{"formula": "o-hafnia", "sg": "Pca21, No. 29", "case": "Hf-site W, charge -3, spin 1/2, about C1 symmetry, nucleus: W with 5 O at 2.03 to 2.32 Å and 1 Hf at 2.92 Å, part of the defect and with the most spin", "xc": "PBEsol on HSE06 geometries", "remark": "transition-metal guests' couplings missed their lab check; the electron may be partly the host's own; the orbital term is left out, and may be large; the isotropic part lacks core polarization", "axial part b of the tungsten-183 hyperfine interaction (A∥ = a_iso + 2b) [MHz]": -24.3}